When the copper gallium oxide CuGaO2 (space group R3m) (+0.75% uniaxial strain along [11-20]) is calculated with DFT-PBEsol, the mean transverse strain is -0.334 %.
We ran DFT-PBE on In2Ga2Sb3P (space group R3m) (+1.5% uniaxial strain along [11-20]) and found that its mean transverse strain is -0.513 %.
We ran DFT-PBEsol on the yttrium lutetium oxide YLuO3 (space group R3c) (-0.75% uniaxial strain along [11-20]) and found that its mean transverse strain is 0.269 %.
We ran DFT-PBEsol on the gallium aluminum oxide GaAlO3 (space group R3c) (+1% uniaxial strain along [1-100]) and found that its mean transverse strain is -0.272 %.
When Mn3Co6Ga2Sn intermetallic (space group P-3m1) (-3.6% uniaxial strain along [0001]) is calculated with DFT-PBEsol, the mean transverse strain is 0.820 %.
We ran DFT (LDA) on the cadmium zinc sulfide CdZnS2 (space group P-4m2) (+2% uniaxial strain along [110]) and found that its mean transverse strain is -0.790 %.
When LuNaSSe (space group I4_1md) (+0.5% uniaxial strain along [110]) is calculated with DFT-PBE, the mean transverse strain is -0.147 %.
When the platinum cobalt tin sulfide PtCo3SnS2 (space group R-3m) (-1.6% uniaxial strain along [0001]) is calculated with DFT-PBEsol, the mean transverse strain is 0.551 %.
We ran DFT-r2SCAN on the indium gallium aluminum oxide InGa2AlO6 (space group R3) (+0.5% uniaxial strain along [1-100]) and found that its mean transverse strain is -0.159 %.
When the indium gallium aluminum antimonide InGa2AlSb4 (space group R3m) (+3% uniaxial strain along [0001]) is calculated with DFT-r2SCAN, the mean transverse strain is -0.556 %.
When AlInGa2As4 (space group P-4m2) (-2.25% uniaxial strain along [110]) is calculated with DFT-PBEsol, the mean transverse strain is 0.775 %.
When the ruthenium cobalt silicide RuCo2Si6 (space group P-3m1) (+3% uniaxial strain along [0001]) is calculated with DFT-PBEsol, the mean transverse strain is -1.112 %.